Computed values

We ran HSE06 on Hg2SnSiAs4 (#82) and found that its calculated electronic band gap is 0.00 eV.

When Pr4SiSe3 (#139) is calculated with phonons alone in r²SCAN, at 300 K, the electron mean free path λ at 300 K (r2SCAN, with any SOC correction) is 8.2 nm and the intrinsic (phonon-limited) resistivity ρ at 300 K is 26.93 μΩ·cm.

We ran r2SCAN on the (001) surface of Hf3Zr2Si4 (P41212) and found that its specific surface energy is 2.15 J/m².

We ran r²SCAN+rVV10 on the (010) surface of ZrSn2 (Fddd) and found that its specific surface energy is 1.35 J/m².